intermetallic NbW$_2$Mo(110) slab (F$\bar{4}$3m), slab thickness = 9.0 Å | PBEsol | surface energy γ: 3.21 J/m^2
intermetallic Ba$_2$IrRh$_3$Ga$_{10}$ (Cm) | HSE06 | theoretical band gap E$_g$: 0.00 eV
ordered Hf$_4$Al$_{0.5}$Ga$_{0.5}$GeB$_2$ (Imm2) | r²SCAN (remark: doubtful: the cells may differ in a second way, such as a distortion that only some of them made, so their differences needn't come from the stated change) | density of states within about 0.4 eV of the Fermi energy: 0.454 states/eV per atom | formation energy referenced to the P$\bar{6}$m2 phases of Hf$_4$GaGeB$_2$ and Hf$_4$AlGeB$_2$: -0.851 meV/atom
BaZn6Si2 (P4/mmm), Ag substituting for Zn (12-fold site), 1 in 24 | PBEsol | energy of substitution: -0.49 eV
MgZn$_5$S$_3$Se$_3$ (Cm), neutral selenium vacancy defect (site 1 of 3), 36-site supercell, all Δμ = 0 relative to the elemental phases | LDA (remark: doubtful: it includes the strain energy of another functional's geometry) | ΔE$_f$: 3.92 eV
NH$_4$At (P$\bar{4}$3m) | r²SCAN | hole effective mass (harmonic mean over directions): 0.785 m_e
Pt5Pd (P4/mmm), (110) surface, 5.9 Å film | MACE-MPA-0 (machine-learned potential) | surface energy γ: 1.90 J/m^2
intermetallic TiIr$_2$Al$_8$ (Immm), lead-on-aluminum substitution (next to 7 Al, 3 Ir and 1 Ti), 4.17% Pb-doped | r²SCAN | cell parameter a: 3.972 angstrom | unit-cell parameter b: 7.597 angstrom | lattice parameter c: 11.41 angstrom | average distance from the impurity site to the 11 nearest atoms: 2.878 angstrom | volume change per atom: 2.043 %
ordered Sr$_{1.5}$Ca$_{0.5}$Au$_3$Ag (F222) | PBEsol | theoretical band gap E$_g$: 0.00 eV
PdNi, (11-20) film, about 8 Å thick, with Fe for the outermost Pd | PBEsol | theoretical band gap E$_g$: 0.00 eV
KMgCl3 (P4/mbm), neutral Cl vacancy (4-fold site), 40-atom cell | r²SCAN | theoretical widest gap in the density of states around E$_F$: 3.780 eV | theoretical highest occupied to lowest unoccupied eigenvalue gap: 0.964 eV
neodymium cobalt germanide (NdCoGe$_2$) (Cmcm) | PBEsol+SOC | density of states within about 0.2 eV of the Fermi energy: 1.894 states/eV per atom | maximum site-projected spin moment: 2.951 μ_B | largest orbital moment magnitude on any atom: 2.211 μ_B
francium copper sulfide (FrCu$_3$S$_2$) (P$\bar{3}$m1), neutral oxygen in an interstitial position, 36-atom supercell | mBEEF | total magnetization of the cell: 1.943 μ_B | maximum site-projected spin moment: 0.442 μ_B
TiMo$_4$S$_8$Se$_2$ (Cm), nanosheet, 1 layer thick | LDA (remark: doubtful: it includes the strain energy of another functional's geometry) | heat of formation: -0.99 eV per atom
intermetallic Ca$_3$LaAu$_4$ (Im$\bar{3}$m), neutral gold vacancy defect, 32-atom supercell | r²SCAN | density of states within about 0.4 eV of the Fermi energy: 0.654 states/eV per atom
iridium cobalt nickel silicide (IrCo$_2$Ni$_3$Si$_6$) (Pmm2), neutral iridium vacancy defect, 48-atom supercell | PBEsol | density of states within about 0.4 eV of the Fermi energy: 0.379 states/eV per atom | degree of spin polarisation around E$_F$: -13.32 % | total magnetization of the cell: 2.751 μ_B | maximum site-projected spin moment: 0.376 μ_B